{"compound": "PdSe2", "space_group": "Pa-3", "system": "(001) surface, 6.2 Å film", "method": "GGA-PBEsol", "remark": "doubtful", "mean density of states in a window of roughly ±0.2 eV centred on E_F [states/eV per atom]": 0.263}
{"compound": "β-brass (CuZn)", "system": "(110) face, 10.5 Å thick film", "method": "PBEsol+D3(BJ)", "remark": "doubtful: it includes the strain energy of another functional's geometry", "γ_surf [J/m^2]": 2.29}
{"compound": "Ni₂MnGa(100) surface", "space_group": "I4/mmm", "system": "7.5 Å thick film", "method": "GGA-PBE", "remark": "doubtful: it includes the strain energy of another functional's geometry", "γ_surf [J/m^2]": 1.75}
{"compound": "MnFe₂Ni₃", "space_group": "Pmmm", "method": "MACE-MPA-0 (machine-learned potential)", "remark": "without LO-TO splitting", "ω_max(Γ) [cm⁻¹]": 254}